DFT results

Compound; Symmetry; Case; Method; Dimensionless e-ph coupling constant
V3CoBe3B2; P-62m; spin-orbit: if heavy; linear response in r2SCAN; 0.66